Calculated properties

Task: estimate the DFT-r2SCAN result for Bi2RuFeO6 [No. 146] (remark: doubtful: it includes the strain energy of another functional's geometry).
Answer: formation energy -1.27 eV/atom